DFT results

## hafnium dioxide (HfO2) [Pca2_1]
PBE results
hole mass (harmonic mean over directions): 1.892 m_e

## BiKO2 [R-3m]
PBE+D3 results
hole mass (harmonic mean over directions): 2.224 m_e